{"compound": "MnPd2Ga", "space_group": "Fm-3m", "method": "PBEsol+SOC", "net magnetization [μ_B/atom]": 1.0}
{"compound": "tetragonal Mn2IrNi3Ga2", "space_group": "P-4m2", "method": "mBEEF", "net magnetization [μ_B/atom]": 1.2}
{"compound": "Mn4N", "space_group": "Pm-3m", "system": "+1.6% uniaxial strain along [111], other dimensions held", "experimental value": "unstrained Mn4N (Pm-3m): saturation moment per atom 0.24 μB (0 K, magnetization)", "method": "r²SCAN", "net magnetization [μ_B/atom]": 2.8}
{"compound": "orthorhombic CrAgNi2", "space_group": "F222", "method": "GGA-PBEsol", "net magnetization [μ_B/atom]": 0.0}